Simulation summary

When the gas-phase dissociation Hdmap⁺ → dmap + H⁺ (parent molecule: 1-dimethylamino-2-propanol, dmap: 1-dimethylamino-2-propoxyl radical) is calculated with ωB97M-V//ωB97X-D3(BJ) (remark: not checked against measurements), the dissociation energy at 0 K is 10.36 eV.
We ran ωB97M-V//ωB97X-D3(BJ) on SiClBr2⁺ formation from gaseous SiCl2Br2⁺ by neutral loss of Cl (remark: not checked against measurements) and found that its dissociation energy at 0 K is 1.77 eV.
We ran ωB97M-V//ωB97X-D3(BJ) on the gas-phase dissociation GeH2(tBu)⁻ → GeH(tBu)⁻ + H (remark: not checked against measurements) and found that its dissociation energy at 0 K is 3.04 eV.
When the gas-phase dissociation Ru(CO)3(CNMe)⁻ → Ru(CO)2(CNMe)⁻ + CO (CNMe: methyl isocyanide) is calculated with ωB97M-V//ωB97X-D3(BJ) (remark: not checked against measurements), the dissociation energy at 0 K is 1.76 eV.
When the gas-phase dissociation GeH(vinyl)⁺ (rearranged) → Ge(vinyl) + H⁺ is calculated with ωB97M-V//ωB97X-D3(BJ) (remark: not checked against measurements), the dissociation energy at 0 K is 9.12 eV.
When the gas-phase dissociation GeMe2(OMe)2⁺ → GeMe2(OMe)⁺ + OCH3 is calculated with ωB97M-V//ωB97X-D3(BJ) (remark: not checked against measurements), the dissociation energy at 0 K is 1.28 eV.
When the gas-phase dissociation CH3CO⁺ → CO + CH3⁺ (parent molecule: acetyl radical) is calculated with ωB97M-V//ωB97X-D3(BJ) (remark: not checked against measurements), the dissociation energy at 0 K is 3.28 eV.
When removal of a neutral OH fragment from Ge(OH)3⁺ in vacuum to leave Ge(OH)2⁺ is calculated with ωB97M-V//ωB97X-D3(BJ) (remark: not checked against measurements), the dissociation energy at 0 K is 4.02 eV.
When the gas-phase reaction SiF2ClBr⁻ → SiFClBr⁻ + F is calculated with ωB97M-V//ωB97X-D3(BJ) (remark: not checked against measurements), the dissociation energy at 0 K is 4.38 eV.
We ran ωB97M-V//ωB97X-D3(BJ) on SiOF⁺ formation from gaseous SiOF2⁺ by neutral loss of F (remark: not checked against measurements) and found that its dissociation energy at 0 K is 4.69 eV.
When the gas-phase dissociation Ta(NtBu)H⁺ → Ta(NtBu)⁺ + H is calculated with ωB97M-V//ωB97X-D3(BJ) (remark: not checked against measurements; a ground state's spin is unsure; spin-contaminated), the dissociation energy at 0 K is 2.80 eV.
We ran ωB97M-V//ωB97X-D3(BJ) on the unimolecular decomposition WCl2(OH)⁻ → Cl⁻ + WCl(OH) in vacuum (remark: not checked against measurements; a ground state's spin is unsure) and found that its dissociation energy at 0 K is 1.80 eV.
We ran ωB97M-V//ωB97X-D3(BJ) on removal of a neutral NH2 fragment from ZnCl(NH2)⁺ in vacuum to leave ZnCl⁺ (remark: not checked against measurements) and found that its dissociation energy at 0 K is 2.98 eV.
We ran ωB97M-V//ωB97X-D3(BJ) on the TaH2Cl2 + Cl⁺ dissociation channel of the isolated, rearranged TaH2Cl3⁺ ion (remark: not checked against measurements) and found that its dissociation energy at 0 K is 8.61 eV.
When the gas-phase dissociation HNO3⁺ (in loosely held pieces) → NO3⁺ (as loosely held pieces) + H (parent molecule: nitric acid) is calculated with ωB97M-V//ωB97X-D3(BJ) (remark: not checked against measurements), the dissociation energy at 0 K is 4.70 eV.
When the gas-phase reaction AlH(NCO)⁻ → Al(NCO)⁻ + H is calculated with ωB97M-V//ωB97X-D3(BJ) (remark: not checked against measurements), the dissociation energy at 0 K is 3.00 eV.